| Compound | Symmetry | System | Functional | Result |
|---|---|---|---|---|
| orthorhombic GeS | Pnma | sheet, 1 layer | rev-vdW-DF2 | average distance from each atom to its closest neighbor 2.417 Å; separation of the outermost nuclei along the surface normal 2.600 Å; lattice parameter a 3.661 Å; unit-cell parameter b 4.352 Å |
| ordered Sn0.5Ge0.5Te | Cm, #8 | (010) surface, film thickness 4.3 Å | DFT (PBEsol) | average distance from each atom to its closest neighbor 2.803 Å; geometric slab thickness excluding atomic radii 2.258 Å; shortest interatomic distance d_min 2.756 Å |